First-principles data

Calculations on cleavage through a sheet of Fe on Cu sites in the (111) plane of Cu in Fm-3m (4.52 Fe per nm² or 1 per 4 primitive cells of the plane, neutral cell, cut between atomic planes 2.06 Å apart) with r²SCAN (remark: not checked against measurements; the guest has several magnetic states, and may not be in the lowest) yield a peak traction change Δσ_max/σ_max,0 relative to the pure crystal of 0.7 %.